Calculated properties

Fr2LiSmI6 (Fm-3m) by r2SCAN+rVV10 shifted to the HSE06 gap (remark: 4f levels left out) => refractive index at long wavelengths 1.97, electronic permittivity 3.89, refractive index at 589 nm 2.04, Abbe number 18, onset of direct absorption at 1 per μm 4.10 eV, computed onset above band gap 0.17 eV
KSn3Br7 (C2/m) by r2SCAN+rVV10 shifted to the HSE06 gap => refractive index at long wavelengths 2.36, electronic permittivity 5.58, refractive index at 589 nm 2.58, birefringence at long wavelengths 0.217, birefringence at 589 nm 0.351, onset of direct absorption at 1 per μm 2.75 eV
Ge(PO4)F (Pnma) by r2SCAN shifted to the HSE06 gap => refractive index at long wavelengths 1.64, electronic permittivity 2.69, refractive index at 589 nm 1.65, birefringence at long wavelengths 0.038, birefringence at 589 nm 0.042, Abbe number 76
Ba3SrTi4O12 (I4mm) by r2SCAN shifted to the HSE06 gap => refractive index at long wavelengths 2.23, electronic permittivity 4.96, refractive index at 589 nm 2.31, birefringence at long wavelengths 0.044, birefringence at 589 nm 0.064, Abbe number 20
Na4TbY3Te8 (R-3m) by r2SCAN+rVV10 shifted to the HSE06 gap => refractive index at long wavelengths 2.61, electronic permittivity 6.79, refractive index at 589 nm 2.94, birefringence at long wavelengths 0.161, birefringence at 589 nm 0.295, onset of direct absorption at 1 per μm 2.83 eV
TiV3Sb2(PO4)6 (P1) by r2SCAN+U shifted to the HSE06 gap => refractive index at long wavelengths 1.84, electronic permittivity 3.37, refractive index at 589 nm 1.70, birefringence at long wavelengths 0.125, birefringence at 589 nm 0.234, onset of direct absorption at 1 per μm 1.73 eV
AgUSe3 (R-3) by r2SCAN+rVV10 shifted to the HSE06 gap => refractive index at long wavelengths 3.17, electronic permittivity 10.0, refractive index at 589 nm 3.56, birefringence at long wavelengths 0.152, birefringence at 589 nm 0.302, onset of direct absorption at 1 per μm 1.62 eV
TlSbF4 (P2_1/c) by r2SCAN shifted to the HSE06 gap => refractive index at long wavelengths 1.77, electronic permittivity 3.14, refractive index at 589 nm 1.81, birefringence at long wavelengths 0.057, birefringence at 589 nm 0.063, Abbe number 32
AmSn3I8 (P3m1) by r2SCAN+rVV10 shifted to the HSE06 gap => refractive index at long wavelengths 2.45, electronic permittivity 6.02, refractive index at 589 nm 2.57, birefringence at long wavelengths 0.118, birefringence at 589 nm 0.056, onset of direct absorption at 1 per μm 1.64 eV
Hf(SeO3)2 (hafnium(IV) selenite) (R3) by r2SCAN+rVV10 shifted to the HSE06 gap => refractive index at long wavelengths 1.86, electronic permittivity 3.45, refractive index at 589 nm 1.89, birefringence at long wavelengths 0.144, birefringence at 589 nm 0.154, Abbe number 38
RbK2UTe4 (P2/m) by r2SCAN+rVV10 shifted to the HSE06 gap => refractive index at long wavelengths 2.58, electronic permittivity 6.65, refractive index at 589 nm 2.47, birefringence at long wavelengths 0.413, birefringence at 589 nm 0.421, onset of direct absorption at 1 per μm 1.05 eV
NaBaTbCl6 (P-31c) by r2SCAN+rVV10 shifted to the HSE06 gap => refractive index at long wavelengths 1.66, electronic permittivity 2.77, refractive index at 589 nm 1.69, birefringence at long wavelengths 0.006, birefringence at 589 nm 0.006, Abbe number 43
Sr4RuO6 (R-3c) by r2SCAN shifted to the HSE06 gap => refractive index at long wavelengths 2.06, electronic permittivity 4.24, refractive index at 589 nm 2.17, birefringence at long wavelengths 0.035, birefringence at 589 nm 0.023, onset of direct absorption at 1 per μm 2.18 eV
FrMgSb (P4/nmm) by r2SCAN+rVV10 shifted to the HSE06 gap => refractive index at long wavelengths 2.78, electronic permittivity 7.72, refractive index at 589 nm 3.33, birefringence at long wavelengths 0.118, birefringence at 589 nm 0.214, onset of direct absorption at 1 per μm 1.76 eV
BaSn2VF8 (P-1) by r2SCAN+U shifted to the HSE06 gap => refractive index at long wavelengths 1.77, electronic permittivity 3.14, refractive index at 589 nm 1.87, birefringence at long wavelengths 0.294, birefringence at 589 nm 0.409, onset of direct absorption at 1 per μm 2.28 eV
BiIn2SbO8 (Cmmm) by r2SCAN shifted to the HSE06 gap => refractive index at long wavelengths 2.13, electronic permittivity 4.54, refractive index at 589 nm 2.34, birefringence at long wavelengths 0.128, birefringence at 589 nm 0.130, onset of direct absorption at 1 per μm 1.99 eV
Cu3B6O12·H2O (Fdd2) by r2SCAN shifted to the HSE06 gap => refractive index at long wavelengths 1.79, electronic permittivity 3.20, refractive index at 589 nm 1.82, birefringence at long wavelengths 0.037, birefringence at 589 nm 0.045, Abbe number 34
C14H15NO3S (P2_1) by r2SCAN+rVV10 shifted to the HSE06 gap => refractive index at long wavelengths 1.74, electronic permittivity 3.03, refractive index at 589 nm 1.79, birefringence at long wavelengths 0.067, birefringence at 589 nm 0.078, Abbe number 22
K3Nd3PaS8 (R-3m) by r2SCAN+rVV10 shifted to the HSE06 gap => refractive index at long wavelengths 2.11, electronic permittivity 4.47, refractive index at 589 nm 2.09, birefringence at long wavelengths 0.164, birefringence at 589 nm 0.095, onset of direct absorption at 1 per μm 1.89 eV
Ag4O2N2S (Pna2_1) by r2SCAN shifted to the HSE06 gap => refractive index at long wavelengths 2.31, electronic permittivity 5.33, refractive index at 589 nm 2.47, birefringence at long wavelengths 0.114, birefringence at 589 nm 0.180, onset of direct absorption at 1 per μm 2.61 eV
CuPS4 (C2/c) by r2SCAN+rVV10 shifted to the HSE06 gap => refractive index at long wavelengths 2.56, electronic permittivity 6.56, refractive index at 589 nm 3.21, birefringence at long wavelengths 0.705, birefringence at 589 nm 1.399, onset of direct absorption at 1 per μm 1.82 eV
Li3Co3FeO8 (C2/m) by r2SCAN+U shifted to the HSE06 gap => refractive index at long wavelengths 2.34, electronic permittivity 5.47, refractive index at 589 nm 2.48, birefringence at long wavelengths 0.335, birefringence at 589 nm 0.409, onset of direct absorption at 1 per μm 2.93 eV
BiGaF6 (R-3) by r2SCAN shifted to the HSE06 gap => refractive index at long wavelengths 1.60, electronic permittivity 2.56, refractive index at 589 nm 1.62, birefringence at long wavelengths 0.004, birefringence at 589 nm 0.004, Abbe number 46
Ba2SiSe2S2 (P2_1/m) by r2SCAN+rVV10 shifted to the HSE06 gap => refractive index at long wavelengths 2.27, electronic permittivity 5.14, refractive index at 589 nm 2.37, birefringence at long wavelengths 0.028, birefringence at 589 nm 0.044, Abbe number 17
SrGa12O19 (strontium hexagallate) (P6_3mc) by r2SCAN shifted to the HSE06 gap => refractive index at long wavelengths 1.89, electronic permittivity 3.57, refractive index at 589 nm 1.92, birefringence at long wavelengths 0.013, birefringence at 589 nm 0.011, Abbe number 44
Li2HgS2 (C2/m) by r2SCAN shifted to the HSE06 gap => refractive index at long wavelengths 2.08, electronic permittivity 4.31, refractive index at 589 nm 2.16, birefringence at long wavelengths 0.568, birefringence at 589 nm 0.656, Abbe number 17
C18H16ClN2OP (P-1) by r2SCAN+rVV10 shifted to the HSE06 gap => refractive index at long wavelengths 1.79, electronic permittivity 3.19, refractive index at 589 nm 1.84, birefringence at long wavelengths 0.302, birefringence at 589 nm 0.343, Abbe number 20
PbIn2PaCl8 (P2/m) by r2SCAN+rVV10 shifted to the HSE06 gap => refractive index at long wavelengths 1.87, electronic permittivity 3.49, refractive index at 589 nm 1.91, birefringence at long wavelengths 0.113, birefringence at 589 nm 0.125, Abbe number 29
C8H16Ba2O14 (P-1) by r2SCAN+rVV10 shifted to the HSE06 gap => refractive index at long wavelengths 1.60, electronic permittivity 2.56, refractive index at 589 nm 1.61, birefringence at long wavelengths 0.124, birefringence at 589 nm 0.131, Abbe number 63
C20H13BrO5 (P-1) by r2SCAN+rVV10 shifted to the HSE06 gap => refractive index at long wavelengths 1.89, electronic permittivity 3.59, refractive index at 589 nm 2.01, birefringence at long wavelengths 0.559, birefringence at 589 nm 0.715, onset of direct absorption at 1 per μm 2.33 eV
ScInBr4 (C2/m) by r2SCAN+rVV10 shifted to the HSE06 gap => refractive index at long wavelengths 2.15, electronic permittivity 4.61, refractive index at 589 nm 2.29, birefringence at long wavelengths 0.249, birefringence at 589 nm 0.367, onset of direct absorption at 1 per μm 2.99 eV
RbLaMgBr6 (P-31c) by r2SCAN+rVV10 shifted to the HSE06 gap => refractive index at long wavelengths 1.73, electronic permittivity 2.98, refractive index at 589 nm 1.76, birefringence at long wavelengths 0.030, birefringence at 589 nm 0.033, Abbe number 34